Simulation summary

We ran DFT (PBEsol) on a neutral C interstitial in 3C-SiC (F-43m) (54-atom cell, Si-rich) and found that its formation energy is 7.3 eV.
When CdAgPO4 (Cmcm) is calculated with DFT-LDA, the formation energy is -1.7 eV/atom.
We ran SevenNet-0 (machine-learned potential) on Vac_Pb[0] in Pb2TiNbO6 (P4/mmm) (30-atom host supercell, chemical potentials taken from the elemental phases) and found that its formation energy is -1.6 eV.
We ran optB86b-vdW on an ultrathin sheet of BiSbTe3 (R3m) (number of layers: 2) (remark: doubtful) and found that its ionization energy is 4.9 eV.
When HfZrPbSiO8 (I-4m2) is calculated with DFT (PBEsol), the volume is 12 Å³/atom.
We ran PET-OMAD-S (machine-learned potential) on Ta_Ti in Ti2WAl9 (P4/mmm) (1 in every 4 substituted) and found that its substitution energy is 0.9 eV.
As measured, CaF2 (Fm-3m) has a band gap of 12.1 eV (bulk). When PbCl2-type calcium difluoride is calculated with PBE0@PBE, the computed widest gap near the Fermi level is 10.92 eV and the computed gap between filled and empty levels is 10.92 eV.
We ran DFT (r2SCAN) on W substituting for Ta in Al2TaNbO8 (Pnc2) (1 in 4) (remark: doubtful: differences from other cells or methods may come from unequal k-meshes, smearings or other settings) and found that its largest spin moment on one atom is 0.396 μB.
When Fe_Sn in HfSnS2Se2 (P3m1) (1 in every 4 substituted) is calculated with rev-vdW-DF2, the substitution energy is 0.5 eV.
We ran DFT (PBEsol) on the (110) surface of Mn2FeNi (P4/mmm) (8.0 Å thin film) (remark: doubtful) and found that its density of states within about 0.2 eV of the Fermi level is 0.960 states/eV per atom, its spin polarisation near the Fermi level is 16.06 % and its largest spin moment on one atom is 3.406 μB.
We ran EAM (force field) on the (001) surface of B11 ZrAg (P4/nmm) (13.1 Å thin film) and found that its surface energy is 2.2 J/m2.
We ran rev-vdW-DF2 on Cl substituting for Se in Mo2SeTe3 (P-6m2) (1 in 6) and found that its lattice constant a is 3.474 Å, its lattice constant c is 27.54 Å, its mean distance from the doped site to its 3 nearest neighbours is 2.559 Å and its change in volume per atom is -0.376 %.